r²SCAN gives Ta substituting for Cu at the Σ5 (310)[001] symmetric tilt grain boundary in fcc Cu (one Ta atom per 0.20 nm² of boundary, pulled along its normal at 0 K with the lateral lattice held, 40-site bicrystal 3.6 Å across at its narrowest with boundaries 12 Å apart, strain counted from the clean bicrystal's length) (remark: not fully relaxed) a radius of the largest void, to the nearest nucleus (at 24% strain) of 2.8 Å and a largest lateral slip between neighbouring atoms (at 24% strain) of 0.9 Å.
r²SCAN predicts that substitutional Th at the Σ5(310)[001] symmetric tilt grain boundary in fcc Ir (one Th atom per 0.23 nm² of boundary, pulled along its normal at 0 K with the lateral lattice held, 44-site bicrystal 3.9 Å across at its narrowest with boundaries 14 Å apart, strain counted from the clean bicrystal's length) (remark: not fully relaxed) has a radius of the largest void, to the nearest nucleus (at 21% strain) of 2.9 Å and a largest lateral slip between neighbouring atoms (at 21% strain) of 2.9 Å.